Simulation summary

[hybrid DFT (HSE06)] O vacancy decorated with 2 H atoms near the amorphous La2O3/amorphous SiO2 interface, d_int = 1.6 Å (in a-SiO2, from interface #1) (remark: one site in one model; the defect moves or rebonds away from this site; the passivant doesn't stay bonded at the defect; an unsure charge correction; its depth differs with its charge; not checked against measurements): E_bind(2 H) referenced to free atoms, positive for binding, at EF = EV of a-La2O3 = 11.20 eV, passivation energy gain relative to 2 free H atoms (positive = bound), for a midgap Fermi level in a-La2O3 = 6.47 eV